[DFT-PBEsol] PdTi5 (Cmmm, #65) (remark: without LO-TO splitting): highest Γ-point phonon frequency = 274 1/cm
[PET-MAD-S 1.6 (machine-learned potential)] H6NaOsSc (F-43m, #216) (remark: without LO-TO splitting): highest Γ-point phonon frequency = 2074 1/cm
[DFT-HSE06] Ga2Li2Se3Te (C2, #5) (remark: without LO-TO splitting): highest Γ-point phonon frequency = 336 1/cm
[DFT-PBEsol] Al4CuTi (Cmmm, #65) (remark: without LO-TO splitting): highest Γ-point phonon frequency = 400 1/cm
[DFT-PBEsol] ScZn5 (F-43m), on the lattice of ScCu5 (remark: without LO-TO splitting): highest Γ-point phonon frequency = 397 1/cm
[SevenNet-l3i5 (machine-learned potential)] In4AlN2Sb3 (R3m), on the lattice of In4AlN2As3 (remark: without LO-TO splitting): highest Γ-point phonon frequency = 695 1/cm
[DFT-PBEsol] K2O4RbRe (I-4, #82) (remark: without LO-TO splitting): highest Γ-point phonon frequency = 852 1/cm
[PET-OMat-S (machine-learned potential)] AsC2Ti3 (P6_3/mmc, #194) (remark: without LO-TO splitting): highest Γ-point phonon frequency = 642 1/cm